Computed values

Q: What does HISS give for Ag5Al3 in C2/m?
A: The calculated electronic band gap is 0.0 eV.

Q: What does LDA (VWN) give for La2Pd3CuIn4 in P-4m2?
A: The calculated electronic band gap is 0.0 eV.